DFT results

Si(110)/SiO2 interface, Si dangling bond (backed by three Si, a centre of the Pb family) near the interface, 0.9 Å into the Si from interface 1, total charge 0, reaction: Si• + HCl → Si-Cl + H | r2SCAN+rVV10 + transition-state theory with a kT/h prefactor (remark: one path at one site in one model; the released atom ends up bonded, not free; not checked against measurements) | log10 k_−1 (k_−1 in s⁻¹, reverse step, ZPE-corrected) at 125 °C: -0.1 | log10 k_−1 (k_−1 in s⁻¹, reverse step, ZPE-corrected) at 400 °C: 5.5
threefold-coordinated Ge atom bonded to two Ge and one O, close to the Al2O3/Ge(001) interface, 0.3 Å into the Ge from interface 2, the lower (001) face of Ge against Al2O3, total charge 0, reaction: Ge• + H2 → Ge-H + H | RPBE + transition-state theory with a kT/h prefactor (remark: one path at one site in one model; the released atom ends up bonded, not free; an end point may not be fully relaxed; more than one step, with one saddle converged; not checked against measurements) | log10 k_−1 (k_−1 in s⁻¹, reverse step, ZPE-corrected) at 125 °C: 7.1 | log10 k_−1 (k_−1 in s⁻¹, reverse step, ZPE-corrected) at 400 °C: 9.7
oxygen vacancy (V_O) close to the interface between amorphous Al2O3 and amorphous InGa3Zn2O8, 1.3 Å into the amorphous Al2O3 from interface 2, total charge +2, reaction: H in the O vacancy + H on a nearby anion → the vacancy + H2 | HISS + transition-state theory with a kT/h prefactor (remark: one path at one site in one model; not checked against measurements) | log10 k_−1 (k_−1 in s⁻¹, reverse step, ZPE-corrected) at 125 °C: 6.6 | log10 k_−1 (k_−1 in s⁻¹, reverse step, ZPE-corrected) at 400 °C: 9.4
a regular Si-O bond near the interface of amorphous SiO2 on amorphous InGaZnO4 (model 2), 2.1 Å into the amorphous SiO2 from interface 1, total charge 0, reaction: Si-O + H2 → Si-H + H-O | HISS + transition-state theory with a kT/h prefactor (remark: one path at one site in one model; may include a change elsewhere in the stack; not checked against measurements) | log10 k_−1 (k_−1 in s⁻¹, reverse step, ZPE-corrected) at 125 °C: 2.8 | log10 k_−1 (k_−1 in s⁻¹, reverse step, ZPE-corrected) at 400 °C: 7.1
threefold-coordinated Si atom bonded to two Si and one O, close to the HfO2/Si(001) interface, 0.4 Å into the Si from interface 1, the upper (001) face of Si against HfO2, total charge 0, reaction: Si• + HF → Si-F + H | RPBE + transition-state theory with a kT/h prefactor (remark: one path at one site in one model; the released atom ends up bonded, not free; an end point may not be fully relaxed; more than one step, with one saddle converged; not checked against measurements) | log10 k_−1 (k_−1 in s⁻¹, reverse step, ZPE-corrected) at 125 °C: -4.2 | log10 k_−1 (k_−1 in s⁻¹, reverse step, ZPE-corrected) at 400 °C: 3.0
arsenic dangling bond backed by two gallium atoms in the vicinity of the interface of Al2O3 with arsenic-terminated GaAs(001), 0.7 Å into the GaAs from interface 1, the upper As-terminated (001) face of GaAs against Al2O3, total charge +1, reaction: As-H + H in a bond of the channel → bare As + H2 | HSE06 + transition-state theory with a kT/h prefactor (remark: one path at one site in one model; the bonds that change differ from those named; an end point may not be fully relaxed; more than one step, with one saddle converged; not checked against measurements) | log10 k_−1 (k_−1 in s⁻¹, reverse step, ZPE-corrected) at 125 °C: -6.1 | log10 k_−1 (k_−1 in s⁻¹, reverse step, ZPE-corrected) at 400 °C: 1.9
Si_2O≡Si dangling bond near the interface in Si(001)/SiO2/HfO2, 0.5 Å into the Si from interface 4, the lower (001) face of Si against SiO2, total charge 0, reaction: among the atoms of Si-H + HF, a step that breaks Si-H, O-H and Hf-F and forms Si-F, Hf-H and H-H | HSE06 + transition-state theory with a kT/h prefactor (remark: one path at one site in one model; a more direct path may be much lower; not checked against measurements) | log10 k_−1 (k_−1 in s⁻¹, reverse step, ZPE-corrected) at 125 °C: -19.4 | log10 k_−1 (k_−1 in s⁻¹, reverse step, ZPE-corrected) at 400 °C: -6.0
an O vacancy near the interface of GeO2 on Ge(001), 0.6 Å into the amorphous GeO2 from interface 1, total charge 0, reaction: Ge-Ge + H2O → Ge-OH + H-Ge | r2SCAN + transition-state theory with a kT/h prefactor (remark: one path at one site in one model; an end point may not be fully relaxed; may include a change elsewhere in the stack; not checked against measurements) | log10 k_−1 (k_−1 in s⁻¹, reverse step, ZPE-corrected) at 125 °C: -1.0 | log10 k_−1 (k_−1 in s⁻¹, reverse step, ZPE-corrected) at 400 °C: 4.9
C dangling bond (backed by three C) near the interface of SiO2 on diamond(111), 0.8 Å into the diamond from interface 2, total charge 0, reaction: C• + H2 → C-H + H | HSE06 + transition-state theory with a kT/h prefactor (remark: one path at one site in one model; not checked against measurements) | log10 k_−1 (k_−1 in s⁻¹, reverse step, ZPE-corrected) at 125 °C: 9.6 | log10 k_−1 (k_−1 in s⁻¹, reverse step, ZPE-corrected) at 400 °C: 11.2
a regular Zn-O bond near the interface of amorphous HfO2 on amorphous InGaZnO4, 0.4 Å into the amorphous HfO2 from interface 1, total charge 0, reaction: Zn-O + H2 → Zn-H + H-O | HISS + transition-state theory with a kT/h prefactor (remark: one path at one site in one model; the products have a lower arrangement; not checked against measurements) | log10 k_−1 (k_−1 in s⁻¹, reverse step, ZPE-corrected) at 125 °C: 8.7 | log10 k_−1 (k_−1 in s⁻¹, reverse step, ZPE-corrected) at 400 °C: 10.7
Si4O5N2 on Si(001), Si dangling bond (backed by three Si, a model of the Pb1 centre) near the interface, 1.0 Å into the Si from interface 2, total charge -1, reaction: Si-H → bare Si + H in a nearby bond | HISS + transition-state theory with a kT/h prefactor (remark: one path at one site in one model; the products have a lower arrangement; a carrier stays in the bands, so the reacting atoms have another charge; the same calculation in HSE06 missed its lab check) | log10 k_−1 (k_−1 in s⁻¹, reverse step, ZPE-corrected) at 125 °C: 7.9 | log10 k_−1 (k_−1 in s⁻¹, reverse step, ZPE-corrected) at 400 °C: 10.2
ordinary oxygen site in the vicinity of the interface of amorphous Al2O3 on amorphous InGaZnO4, 3.9 Å into the amorphous InGaZnO4 from interface 2, total charge +1, reaction: O-H → H on another O, sought towards the channel's middle | HISS + transition-state theory with a kT/h prefactor (remark: one path at one site in one model; may include a change elsewhere in the stack; the products have a lower arrangement; not checked against measurements) | log10 k_−1 (k_−1 in s⁻¹, reverse step, ZPE-corrected) at 125 °C: 3.7 | log10 k_−1 (k_−1 in s⁻¹, reverse step, ZPE-corrected) at 400 °C: 7.7
ordinary oxygen site in the vicinity of the interface of amorphous Al2O3 on amorphous InGaZn4O7, 0.7 Å into the amorphous Al2O3 from interface 1, total charge +1, reaction: O-H → H on another O, sought towards the channel's middle | HISS + transition-state theory with a kT/h prefactor (remark: one path at one site in one model; not checked against measurements) | log10 k_−1 (k_−1 in s⁻¹, reverse step, ZPE-corrected) at 125 °C: 10.8 | log10 k_−1 (k_−1 in s⁻¹, reverse step, ZPE-corrected) at 400 °C: 11.9
a regular O atom near the interface of amorphous HfO2 on amorphous In2O3, 2.6 Å into the amorphous In2O3 from interface 2, total charge +1, reaction: O-H → H on another O, sought towards the channel's middle | HISS + transition-state theory with a kT/h prefactor (remark: one path at one site in one model; an end point may not be fully relaxed; may include a change elsewhere in the stack; the end differs between HSE06 and r2SCAN; not checked against measurements) | log10 k_−1 (k_−1 in s⁻¹, reverse step, ZPE-corrected) at 125 °C: 5.0 | log10 k_−1 (k_−1 in s⁻¹, reverse step, ZPE-corrected) at 400 °C: 8.4
N DB with three Ga back bonds near the Al2SiO5/(0001) GaN interface, 1.1 Å into the GaN from interface 2, the N face, (000-1), of GaN against Al2SiO5, total charge +1, reaction: among the atoms of N-H + H on an anion, a step that breaks N-H, Al-O, O-H, O-Al, Al-O and Al-O and forms N-H, Al-O, O-Al, Al-O, O-Al and O-H | HSE06 + transition-state theory with a kT/h prefactor (remark: one path at one site in one model; a more direct path may be much lower; an end point may not be fully relaxed; more than one step, with one saddle converged; not checked against measurements) | log10 k_−1 (k_−1 in s⁻¹, reverse step, ZPE-corrected) at 125 °C: -17.1 | log10 k_−1 (k_−1 in s⁻¹, reverse step, ZPE-corrected) at 400 °C: -4.6
SiO2 on Si0.75Ge0.25(001) strained to Si, Si dangling bond (backed by two Si and one Ge, a model of the Pb1 centre) near the interface, 1.0 Å into the Si0.75Ge0.25 from interface 1, total charge 0, reaction: Si• + HF → Si-F + H | r2SCAN + transition-state theory with a kT/h prefactor (remark: one path at one site in one model; a route with other bond changes is lower; an end point may not be fully relaxed; more than one step, with one saddle converged; not checked against measurements) | log10 k_−1 (k_−1 in s⁻¹, reverse step, ZPE-corrected) at 125 °C: -1.7 | log10 k_−1 (k_−1 in s⁻¹, reverse step, ZPE-corrected) at 400 °C: 4.5
Si dangling bond backed by two C and one N near the nitrided SiO2/4H-SiC(11-20) interface, 0.6 Å into the 4H-SiC from interface 1, total charge 0, reaction: Si-F + H2O → Si-OH + HF | RPBE + transition-state theory with a kT/h prefactor (remark: one path at one site in one model; an end point may not be fully relaxed; not checked against measurements) | log10 k_−1 (k_−1 in s⁻¹, reverse step, ZPE-corrected) at 125 °C: 9.5 | log10 k_−1 (k_−1 in s⁻¹, reverse step, ZPE-corrected) at 400 °C: 11.1
a Si dangling bond (backed by two Si and one O) near the interface of Al2O3 on Si(001), 0.6 Å into the Si from interface 1, the upper (001) face of Si against Al2O3, total charge 0, reaction: Si• + NH3 → Si-NH2 + H | HISS + transition-state theory with a kT/h prefactor (remark: one path at one site in one model; the bonds that change differ from those named; the released atom ends up bonded, not free; not checked against measurements) | log10 k_−1 (k_−1 in s⁻¹, reverse step, ZPE-corrected) at 125 °C: 8.9 | log10 k_−1 (k_−1 in s⁻¹, reverse step, ZPE-corrected) at 400 °C: 10.8
an N vacancy near the interface of Si3N4 on the polar faces of Al0.25Ga0.75N, 1.4 Å into the Al0.25Ga0.75N from interface 1, the metal face, (0001), of Al0.25Ga0.75N against Si3N4, total charge +2, reaction: H in the N vacancy → the vacancy + H on a nearby anion | HISS + transition-state theory with a kT/h prefactor (remark: one path at one site in one model; the products have a lower arrangement; not checked against measurements) | log10 k_−1 (k_−1 in s⁻¹, reverse step, ZPE-corrected) at 125 °C: -2.7 | log10 k_−1 (k_−1 in s⁻¹, reverse step, ZPE-corrected) at 400 °C: 3.9
oxygen vacancy (V_O) close to the interface between amorphous Al2O3 and amorphous In3GaZn2O8, 2.2 Å into the amorphous Al2O3 from interface 1, total charge +2, reaction: H in the O vacancy + H on a nearby anion → the vacancy + H2 | HISS + transition-state theory with a kT/h prefactor (remark: one path at one site in one model; not checked against measurements) | log10 k_−1 (k_−1 in s⁻¹, reverse step, ZPE-corrected) at 125 °C: 9.9 | log10 k_−1 (k_−1 in s⁻¹, reverse step, ZPE-corrected) at 400 °C: 11.4
an O vacancy near the interface of amorphous La2O3 on amorphous SiO2, 0.5 Å into the amorphous La2O3 from interface 1, total charge 0, reaction: the O vacancy + H2 → 2 H on its cations | r2SCAN + transition-state theory with a kT/h prefactor (remark: one path at one site in one model; not checked against measurements) | log10 k_−1 (k_−1 in s⁻¹, reverse step, ZPE-corrected) at 125 °C: 0.4 | log10 k_−1 (k_−1 in s⁻¹, reverse step, ZPE-corrected) at 400 °C: 5.7
O vacancy near the interface of amorphous Al2O3 on the (001) surface of bixbyite In2O3, 2.4 Å into the bixbyite In2O3 from interface 1, total charge +1, reaction: H in the O vacancy → the vacancy + H on a nearby anion | HISS + transition-state theory with a kT/h prefactor (remark: one path at one site in one model; the products have a lower arrangement; not checked against measurements) | log10 k_−1 (k_−1 in s⁻¹, reverse step, ZPE-corrected) at 125 °C: 3.6 | log10 k_−1 (k_−1 in s⁻¹, reverse step, ZPE-corrected) at 400 °C: 7.6
an N dangling bond (backed by two Si) near the interface of Si3N4 on the polar faces of GaN, 2.7 Å into the amorphous Si3N4 from interface 1, the Ga face, (0001), of GaN against Si3N4, total charge 0, reaction: N-H + H′2 → N-H′ + HH′ | RPBE + transition-state theory with a kT/h prefactor (remark: one path at one site in one model; the bonds that change differ from those named; more than one step, with one saddle converged; not checked against measurements) | log10 k_−1 (k_−1 in s⁻¹, reverse step, ZPE-corrected) at 125 °C: -3.4 | log10 k_−1 (k_−1 in s⁻¹, reverse step, ZPE-corrected) at 400 °C: 3.5
an N dangling bond (backed by two Al and one Ga) near the interface of SiO2 on the polar faces of Al0.25Ga0.75N, 0.8 Å into the Al0.25Ga0.75N from interface 2, the N face, (000-1), of Al0.25Ga0.75N against SiO2, total charge 0, reaction: N• + H2 → N-H + H | LC-ωPBE + transition-state theory with a kT/h prefactor (remark: one path at one site in one model; not checked against measurements) | log10 k_−1 (k_−1 in s⁻¹, reverse step, ZPE-corrected) at 125 °C: 3.2 | log10 k_−1 (k_−1 in s⁻¹, reverse step, ZPE-corrected) at 400 °C: 7.4
Si2=N• dangling bond near the Si3N4/Si(001) interface, 4.3 Å into the amorphous Si3N4 from interface 2, total charge 0, reaction: N• + H2 → N-H + H | HISS + transition-state theory with a kT/h prefactor (remark: one path at one site in one model; not checked against measurements) | log10 k_−1 (k_−1 in s⁻¹, reverse step, ZPE-corrected) at 125 °C: 3.9 | log10 k_−1 (k_−1 in s⁻¹, reverse step, ZPE-corrected) at 400 °C: 7.8
oxygen vacancy (V_O) close to the interface between amorphous HfO2 and amorphous InGaZn4O7, 1.8 Å into the amorphous HfO2 from interface 2, total charge +2, reaction: H in the O vacancy + H on a nearby anion → the vacancy + H2 | HSE06 + transition-state theory with a kT/h prefactor (remark: one path at one site in one model; the products have a lower arrangement; not checked against measurements) | log10 k_−1 (k_−1 in s⁻¹, reverse step, ZPE-corrected) at 125 °C: 5.8 | log10 k_−1 (k_−1 in s⁻¹, reverse step, ZPE-corrected) at 400 °C: 8.9
O vacancy near the interface of amorphous HfO2 on single-layer WSe2, 2.0 Å into the amorphous HfO2 from interface 1, total charge +2, reaction: H in the O vacancy + H on a nearby anion → the vacancy + H2 | HISS + transition-state theory with a kT/h prefactor (remark: one path at one site in one model; an end point may not be fully relaxed; not checked against measurements) | log10 k_−1 (k_−1 in s⁻¹, reverse step, ZPE-corrected) at 125 °C: 9.7 | log10 k_−1 (k_−1 in s⁻¹, reverse step, ZPE-corrected) at 400 °C: 11.2
Si dangling bond with back-bonds to two Si and one Ge near the interface between the HfO2/SiO2 bilayer and Si0.75Ge0.25(001) pseudomorphic to Si, 0.4 Å into the Si0.75Ge0.25 from interface 1, the upper (001) face of Si0.75Ge0.25 against SiO2, total charge +1, reaction: Si-H + H on an anion → bare Si + H2 | HISS + transition-state theory with a kT/h prefactor (remark: one path at one site in one model; the same calculation in HSE06 missed its lab check) | log10 k_−1 (k_−1 in s⁻¹, reverse step, ZPE-corrected) at 125 °C: 1.6 | log10 k_−1 (k_−1 in s⁻¹, reverse step, ZPE-corrected) at 400 °C: 6.4
N vacancy close to the GaN(0001)/Al2O3 interface, 4.1 Å into the GaN from interface 1, the Ga face, (0001), of GaN against Al2O3, total charge +1, reaction: the N vacancy + H2 → 2 H on its cations | HSE06 + transition-state theory with a kT/h prefactor (remark: one path at one site in one model; the H2 is bound to the site; not checked against measurements) | log10 k_−1 (k_−1 in s⁻¹, reverse step, ZPE-corrected) at 125 °C: -11.4 | log10 k_−1 (k_−1 in s⁻¹, reverse step, ZPE-corrected) at 400 °C: -1.3
an O vacancy near the interface of monoclinic HfO2(001) on amorphous SiO2, 2.2 Å into the amorphous SiO2 from interface 1, total charge 0, reaction: among the atoms of Si-Si + a free H atom, a step that breaks Si-Si and Si-O and forms Si-H | HISS + transition-state theory with a kT/h prefactor (remark: one path at one site in one model; a more direct path may be much lower; not checked against measurements) | log10 k_−1 (k_−1 in s⁻¹, reverse step, ZPE-corrected) at 125 °C: -1.6 | log10 k_−1 (k_−1 in s⁻¹, reverse step, ZPE-corrected) at 400 °C: 4.5